DFT results

At the harmonic transition-state theory on RPBE//rev-vdW-DF2 level, the reaction CCHCHCCHC* → CCHCHC* + CHC* on Co(0001) (remark: the saddle has no imaginary mode on a rigid slab; the barrier may be too low, as DFT didn't follow the whole path) shows a decadic logarithm of the forward rate coefficient in s⁻¹ at 200 °C of 3.0, a decadic logarithm of the forward rate coefficient in s⁻¹ at 300 °C of 4.9, a decadic logarithm of the forward rate coefficient in s⁻¹ at 400 °C of 6.2 and a lg(k_rev/s⁻¹) at 300 °C, site-normalised, unit coverages of 4.1.

At the harmonic transition-state theory on rev-vdW-DF2 level, MoOF₄* dissociation to MoF₄* + O* at the (111) surface of molybdenum (remark: this method missed its lab check on barriers; it probably has a faster way to split; a reactant or product has no intact minimum; further bonds break past the saddle) shows a decadic logarithm of the forward rate coefficient in s⁻¹ at 200 °C of 4.9, a decadic logarithm of the forward rate coefficient in s⁻¹ at 300 °C of 6.4, a decadic logarithm of the forward rate coefficient in s⁻¹ at 400 °C of 7.4 and a base-10 logarithm of the reactive sticking coefficient at 300 °C of 0.0.

According to harmonic transition-state theory on r²SCAN+rVV10//rev-vdW-DF2, Ta(HI)NI₂* → TaNI₂* + HI* on TaN(101̄1) (ε phase, N-term.) (remark: the same calculation in rev-vdW-DF2 missed its lab check on barriers; the saddle is mainly another motion than the bond's breaking; further bonds break past the saddle) has a decadic logarithm of the forward rate coefficient in s⁻¹ at 200 °C of 8.7, a decadic logarithm of the forward rate coefficient in s⁻¹ at 300 °C of 9.4, a decadic logarithm of the forward rate coefficient in s⁻¹ at 400 °C of 9.8 and a lg(k_rev/s⁻¹) at 300 °C, site-normalised, unit coverages of 3.2.

At the harmonic transition-state theory on rev-vdW-DF2 level, the surface reaction CH₃NCH₂_ads → CH₃NCH_ads + H_ads on HfN(100), Hf/N termination (remark: this method missed its lab check on barriers; the program warned about an electronic state) shows a decadic logarithm of the forward rate coefficient in s⁻¹ at 200 °C of 6.7, a decadic logarithm of the forward rate coefficient in s⁻¹ at 300 °C of 7.8, a decadic logarithm of the forward rate coefficient in s⁻¹ at 400 °C of 8.6, a lg(k_rev/s⁻¹) at 300 °C, site-normalised, unit coverages of 8.1 and a base-10 logarithm of the reactive sticking coefficient at 300 °C of 0.0.